Calculated properties

| Crystal | Space group | experimental value | Functional | Remark | Formation energy [eV per atom] |
|---|---|---|---|---|---|
| PbCaFeBiO$_{6}$ | No. 216 | - | PBE | - | -1.3 |
| VW$_{2}$Ge$_{3}$Si$_{3}$ | No. 107 | - | optB88-vdW | - | 0.0 |
| ZrTiCo2Bi2 | P-4m2 | - | r2SCAN+rVV10 | - | -0.4 |
| K$_{2}$Nb$_{4}$V$_{2}$O$_{13}$ | No. 12 | - | PBE+U | - | -2.8 |
| wurtzite SiGe | No. 186 | - | LDA | - | 0.0 |
| AgCuSnBi | No. 156 | - | PET-OMat-S (machine-learned potential) | - | 0.1 |
| SnSi$_{2}$CGe$_{2}$ | No. 156 | - | LDA | doubtful: it includes the strain energy of another functional's geometry | 0.3 |
| EuPd$_{2}$Al$_{3}$ | No. 191 | - | PBE+U | - | -0.7 |
| InAlAsSb | Pm | - | PBE+D3 | doubtful: it includes the strain energy of another functional's geometry | -0.2 |
| ZrSi$_{5}$Ge$_{6}$ | No. 8 | - | PBEsol | - | 0.1 |
| VNiGeSi | Pm | - | LDA | doubtful: it includes the strain energy of another functional's geometry | -0.3 |
| MgAgInSn | No. 216 | - | revPBE+D3(BJ) | - | 0.0 |
| SnHgSe$_{2}$ | No. 166 | - | MACE-MPA-0 (machine-learned potential) | - | -0.3 |
| RuAg | No. 166 | - | PBE | - | 0.6 |
| lithium gallate | No. 156 | - | r2SCAN | doubtful: it includes the strain energy of another functional's geometry | -2.0 |
| HfPtSe4 | P2/m | - | PBE+D3(BJ) | - | -0.8 |
| CuIn2GeO6 | P-6m2 | - | PBEsol | - | -1.3 |
| Ni$_{5}$Hg$_{4}$Ga | No. 83 | - | r2SCAN | - | 0.1 |
| InGaAs$_{2}$ | No. 156 | - | PET-MAD-S 1.6+D3(BJ) (machine-learned potential) | - | -0.4 |
| HfZrTiN$_{3}$ | No. 156 | - | r2SCAN+rVV10 | doubtful: it includes the strain energy of another functional's geometry | -2.0 |
| Nb$_{2}$SiN | No. 123 | - | PET-OMAD-S (machine-learned potential) | - | -0.3 |
| W$_{2}$SeTe$_{3}$ | No. 164 | - | r2SCAN+rVV10 | doubtful: it includes the strain energy of another functional's geometry | -0.2 |
| CeMg2Si2-type BaPd$_{2}$As$_{2}$ | - | - | MS2 | doubtful: it includes the strain energy of another functional's geometry | -0.8 |
| TaCu | No. 166 | - | PBEsol | doubtful: it includes the strain energy of another functional's geometry | 0.3 |
| Pb$_{2}$TiTaO$_{6}$ | No. 123 | - | PBEsol | - | -2.3 |
| Cs$_{2}$AgAlH$_{6}$ | No. 225 | - | revTPSS | - | -0.1 |
| Ga$_{2}$Pb | No. 227 | - | PBE | - | 0.0 |
| Rh$_{6}$GeSi | No. 123 | - | RPBE | doubtful: it includes the strain energy of another functional's geometry | -0.3 |
| ZrSi | Cmmm | ZrSi (FeB type, Pnma): formation enthalpy -37 kcal/mol (298 K) | r2SCAN | doubtful: it includes the strain energy of another functional's geometry | -0.6 |
| PbBi2S2Te2 | I-4m2 | - | PBEsol | doubtful: it includes the strain energy of another functional's geometry | -0.1 |
| YPdC$_{2}$ | No. 38 | - | PET-OMat-S (machine-learned potential) | - | -0.2 |
| CdZnTe2 | R-3m | - | LDA | - | -0.2 |